Simulation summary

1. CuAlCr4S8 (space group F-43m): r2SCAN and HSE06 static dielectric constant 10.1
2. AgLaNb₂O₇ (space group #119): DFT (r2SCAN) static dielectric constant 69.3